Simulation summary

PBE+U gives the (010) surface of CrF2 [P21/c] (11.6 Å film) a conduction band minimum below the vacuum level of 4.05 eV.
hybrid DFT (HSE06) gives a 2D sheet of chromium tribromide [R-3] (1 layer) a largest on-site spin moment of 2.957 Bohr magnetons.
MACE-MPA-0 (machine-learned potential) gives LiZrNbCu [Pmm2] (remark: without LO-TO splitting) a highest optical phonon frequency at Γ of 399 cm^-1.
HSEsol predicts that a Cl-on-S substitution (Cl_S) (site 2 of 7) in ordered WS1.75Se0.25 [P3m1] (3.57% Cl) has a computed maximum bandgap in the neighbourhood of the Fermi energy of 0.411 eV, a computed E_LUMO − E_HOMO of 0.000 eV and a largest on-site spin moment of 0.208 Bohr magnetons.
DFT (r2SCAN) predicts that a neutral vacant Al site (Va_Al) (site 1 of 3) in Sc4GaAl3N8 [Pm] (32-atom cell) (remark: doubtful: the moment doesn't fit the electron count, so bands are partly filled on this k-mesh) has a total spin magnetic moment of the cell of 1.76 Bohr magnetons and a largest on-site spin moment of 0.228 Bohr magnetons.
DFT (PBE) predicts that a substitutional Sb dopant (Sb_S) in sulfur [P3_121] (1 in 27) has a total spin magnetic moment of the cell of 0.999 Bohr magnetons and a largest on-site spin moment of 0.311 Bohr magnetons.
DFT (PBE) predicts that ordered Si1.5Ge1.5N4 [C2] (remark: doubtful) has a hole eff. mass (directional harmonic avg.) of 1.429 m0.
SevenNet-l3i5 (machine-learned potential) gives the (110) surface of MgCd2ZnS2O2 [Amm2] (3.5 Å film) a surface formation energy of 0.45 J m-2.